DFT results

## monoclinic GeSi₅N₈ (Pm, #6), neutral N-site vacancy (site 3 of 8), 42-atom cell, from the pure elements
SevenNet-0 (machine-learned potential) results
defect formation enthalpy ΔHf: 5.46 eV

## NaCl-type tin monoarsenide, (001) facet, 8.6 Å film
PBEsol results
average nearest-neighbor distance: 2.806 Å
z_max − z_min of the slab's atomic positions: 5.628 Å
shortest nearest-neighbor distance: 2.798 Å

## monoclinic Sn₂BiSb₃Te₈ (Cm, #8), nanosheet, 2 layers
HSE06@PBE results
VBM depth below vacuum: 4.77 eV

## chalcopyrite-type zinc tin antimonide, (110) facet, 8.9 Å film
optB88-vdW results
remark: doubtful: the gap is so narrow that the bands may be crossed or inverted
calculated band gap: 0.14 eV
measured: bulk ZnSnSb2 (chalcopyrite, I-42d): band gap = 0.4 eV (298 K)